We ran rev-vdW-DF2//r2SCAN+rVV10 on MoOCl4 adsorbed on surface-hydroxylated (-111)-oriented monoclinic HfO2 carrying 2.3 terminally bound and 2.3 bridged OH per nm² (1.31 nm² surface unit cell) (remark: not checked against measurements; includes a surface proton's move; the adsorbed molecule has a nearly broken bond) and found that its energy change on adsorption of the intact molecule (negative if bound) is -2.17 eV.